DFT results

Within DFT (LDA), the Cr2 V1 (001) surface (space group I4/mmm) (film thickness 17.2 Å) is found to have a net magnetic moment μ of 0.29 μB per atom.
Within DFT-PBEsol, the Co1 O6 Pt2 (10-10) surface (space group P-31m) (film thickness 13.2 Å) is found to have a net magnetic moment μ of 0.33 μB per atom.
Within DFT-HSE06, the Co2 Si1 (110) surface (space group Pnma) (film thickness 7.3 Å) is found to have a net magnetic moment μ of 0.93 μB per atom.
the Fe3 N2 (001) surface (space group Pnma) (film thickness 16.5 Å) was studied in HISS, where its net magnetic moment μ equals 1.86 μB per atom.
Within DFT-PBEsol, the Al1 Co1 Rh2 (11-20) surface (space group P3m1) (film thickness 4.0 Å) is found to have a net magnetic moment μ of 0.47 μB per atom.
MnS2 (space group R-3m) was studied in r2SCAN+rVV10, where its net magnetic moment μ equals 1.00 μB per atom.
Co4 Cu1 Ni5 (space group Cm) was studied in DFT-r2SCAN, where its net magnetic moment μ equals 1.10 μB per atom.
The (100) surface of BaSr2RhO5 (space group Immm) (3.8 Å film) was studied in HSEsol, where its net magnetic moment μ equals 0.11 μB per atom.